With r²SCAN+rVV10, we obtain for Sb substituting for Pd in PdF2 in Pa-3 (1 in 8) a DOS near E_F (about ±0.4 eV) of 0.478 states/eV per atom.

With DFT-PBEsol, we obtain for As incorporated on the P sublattice (As_{P}) (6-fold site) in monoclinic Ca3Al2P4 in C2/c (1 in 16) a substitution energy E_sub of 0.28 eV.

With BEEF-vdW, we obtain for the (100) face of monoclinic TlAsSe3 in P21 (14.3 Å film) an electron affinity of 3.98 eV.

Calculations on the (010) surface of Nb3Pd in Cmmm (6.6 Å film) with DFT-r2SCAN yield a surface energy per unit area of 2.29 J/m².